DFT results

PBEsol predicts that the (100) surface of Rb2CdCl2Br2 (I4/mmm) (10.4 Å film) has a VBM depth below vacuum of 6.07 eV.
HSE06 gives InSO3H (P-1) an electron band mass of 0.74 m₀.
HSEsol predicts that Sn4GeSi7 (Cm) has a mean density of states in a window of roughly ±0.4 eV centred on EF of 0.031 states/eV per atom.
AM05 predicts that a lead atom occupying a silver lattice site (Pb_Ag) in CuAgAsO4 (I-4) (1 out of 4) (remark: doubtful: it includes the strain energy of another functional's geometry) has a ΔE_sub of -2.05 eV.